Crystal  Symmetry  System  Theory  Remark  Result
Al2MgO6Ti  R3  Mg vacancy (VMg)  r2SCAN with HSE06 band edges  -  zero phonon line (electron capture at charge -1) 3.30 eV; relaxation energy (electron capture at charge -1) 1.32 eV; mean phonon energy (electron capture at charge -1) 73 meV; lower bound on the Huang Rhys factor (electron capture at charge -1) 17.9; classical barrier to nonradiative capture (electron capture at charge -1) 0.75 eV; emission peak if radiative (electron capture at charge -1) 1.99 eV
Ho3PrS6  P2_1/m  N atom occupying a S lattice site (NS), Wyckoff position 2e at (0.39, 0.25, 0.56)  r2SCAN with HSE06 band edges  further charges may be stable  zero phonon line (electron capture at charge 0) 1.58 eV; relaxation energy (electron capture at charge 0) 0.69 eV; mean phonon energy (electron capture at charge 0) 26 meV; lower bound on the Huang Rhys factor (electron capture at charge 0) 26.8; classical barrier to nonradiative capture (electron capture at charge 0) 0.29 eV; emission peak if radiative (electron capture at charge 0) 0.89 eV